Calculated properties

compound	symmetry	system	functional	remark	result
A15 Nb3Si	-	Au atom occupying a Si lattice site, 1 in 8	r2SCAN	-	average DOS within approximately ±0.4 eV of the Fermi level 0.971 states/eV per atom
Pb5CdS6 (010)	C2/m, #12	12.3 Å film	r2SCAN	-	nearest-neighbor distance averaged over all atoms 2.711 Å; film thickness (nucleus to nucleus) 10.47 Å; shortest interatomic distance 2.551 Å
BaRuPtO6	P312	(11-20) surface, 10.5 Å film	PBEsol	-	magnetization M 0.11 μB per atom
CeCoC2	Cc, #9	-	HSE06	doubtful: it includes the strain energy of another functional's geometry	formation energy per atom -0.27 eV per atom
LuScS2Br2	Pmm2	sheet, 2 layers	MS-B86bl	doubtful	EA 4.24 eV
Fr2AgInCl6	Fm-3m	neutral In vacancy, 40-atom cell	r2SCAN	-	average outward movement of the atoms coordinating the defect site 0.362 Å; max. displacement of host atoms 0.362 Å
InBiS	C2/m	sheet, 3 layers	HSE06+D3	-	calculated energy gap 1.42 eV
Mg2ZnO3	Ama2, #40	-	r2SCAN	-	a 5.587 Å; b lattice parameter 7.896 Å; length of lattice vector c 7.855 Å
alpha-Cu3V2O8	P-1	Sn substituting for V, 1 in 4	r2SCAN	-	net spin magnetic moment per cell 5 μB; largest single-site spin moment (m_max) 0.695 μB
Ba2Pt3Ga	Pmm2, #25	Si atom occupying a Ga lattice site, 1 in 4	PET-OMat-S (machine-learned potential)	-	energy of substitution -0.18 eV
Ta4W3Mo4 (110)	C2/m, #12	4.4 Å film	r2SCAN	-	average DOS within approximately ±0.2 eV of the Fermi level 1.027 states/eV per atom
MgZrNi2	-	thin (110)-oriented layer, about 9 Å thick	vdW-DF-cx	-	calculated energy gap 0.00 eV
Ba3PdSn3	P-1, #2	neutral Pd vacancy defect, 28-atom cell	r2SCAN	doubtful: this method may have relaxed the cell to another structure than the given one	average DOS within approximately ±0.4 eV of the Fermi level 0.383 states/eV per atom
Hf3ZrC2N2	C2/m	(010) surface, 8.1 Å film	LDA	-	average DOS within approximately ±0.2 eV of the Fermi level 0.325 states/eV per atom
Bi5SbS4Te5	Cm, #8	-	r²SCAN+D3(BJ)	-	calculated minimum direct band gap 0.981 eV
orthorhombic CaZrO3	Pnma	C substituting for O (3-fold site), 1 in 24	PBEsol	-	energy of substitution 9.35 eV